DFT results

At the PBEsol level, CdMg3Se2STe in No. 8 shows a shear modulus (Hill average) of 14.60 GPa, a Young's modulus (Hill average) of 39.71 GPa, a Poisson's ratio (Hill average) of 0.359, a longitudinal speed of sound in a polycrystal of 4.169 km/s and a transverse speed of sound in a polycrystal of 1.952 km/s.
At the r2SCAN level, MnHgS2 in No. 26 (remark: not the ground state) shows a net magnetic moment of 1.25 μB per atom.
At the PET-OMat-S (machine-learned potential) level, KRb2Sc3Te6 in Cm shows a transverse speed of sound in a polycrystal of 1.928 km/s and an elastic Debye temperature of 196.3 K.
At the r2SCAN level, Li2GeSe2Te in Imm2 (+1.5% biaxial strain in the (001) plane) shows a lattice constant a of 4.189 Å, a lattice constant b of 12.47 Å, a lattice constant c of 6.007 Å, a density of 3.937 g/cm³, a mean distance to the nearest neighbour of 2.449 Å and a shortest distance from Te to its first shell of neighbours of 2.679 Å.
According to PBEsol, ScTlSSe in No. 187 has a volume of 23.5 Å³ per atom.
According to OFR2, Sr2Al3Zn in No. 166 has a density of states within about 0.2 eV of the Fermi level of 0.547 states/eV per atom.
At the LDA level, Pb2Ti3O8 in C2/m (remark: doubtful: it includes the strain energy of another functional's geometry) shows a formation energy of -2.75 eV per atom.
According to r2SCAN, rock-salt PbSe (under biaxial strain of +2.4% in the (110) plane, other dimensions fixed) has an energy relative to the unstrained cell of 12.04 meV/atom and a mean in-plane stress, positive in tension of 2.581 GPa.
At the LAK level, TiIrPtFe in Pmmm (remark: doubtful: it includes the strain energy of another functional's geometry) shows a formation energy of -0.69 eV per atom.
At the LDA level, K2ZnSiS4 in I-4 (remark: doubtful: it includes the strain energy of another functional's geometry) shows a formation energy of -1.11 eV per atom.
At the PBE0+SOC level, Y4ScAlN6 in No. 12 shows a bulk modulus of 182 GPa.
At the SevenNet-l3i5 (machine-learned potential) level, FeSi2 in P4/mmm shows a lowest optical phonon at the zone centre (negative if imaginary) of 250.9 cm⁻¹.
At the LDA level, TiVGe in No. 139 (remark: doubtful: it includes the strain energy of another functional's geometry) shows an energy relative to the P4/nmm structure of 1.64 meV/atom.
At the mTASK level, OsTeSe in No. 31 shows a calculated band gap of 1.02 eV.
At the HSE06 level, AgZn2InSe4 in No. 121 shows a calculated smallest direct gap of 1.482 eV and a hole mass (harmonic mean over directions) of 0.278 m_e.
According to PBEsol, NbW in Cmmm (at 7.5 GPa) has a volume of 16.0 Å³ per atom.
At the LDA+U level, SrCoO6Cl in No. 149 shows an elastic Debye temperature of 558.7 K.
According to PBEsol, GaAl3N3As in No. 38 has a density of states within about 0.2 eV of the Fermi level of 0.102 states/eV per atom.
According to optB86b-vdW, HfSn2S6 in No. 148 (pressurized to 1 GPa) has a volume of 22.3 Å³ per atom.
At the r2SCAN level, SrGeV2O8 in No. 147 (remark: without LO-TO splitting) shows a highest zone-center phonon frequency of 980 cm⁻¹.
At the r2SCAN level, AuInTe4 in No. 12 (ε_biax = -3% in the (001) plane) shows a volume of 29.7 Å³ per atom.
According to MS-B86bl, BaAgO2 in No. 65 has a calculated band gap of 0.00 eV.
According to GW (G0W0@r²SCAN), Pb6CdSe7 in No. 139 (ε_biax = -0.5% in the (110) plane) has a calculated smallest direct gap of 0.908 eV.
At the vdW-DF-cx level, Au4Ca4Bi3Sb in No. 215 shows a density of states within about 0.4 eV of the Fermi level of 0.116 states/eV per atom and an energy of mixing from AuCaBi and AuCaSb in the F-43m structure of 1.619 meV/atom.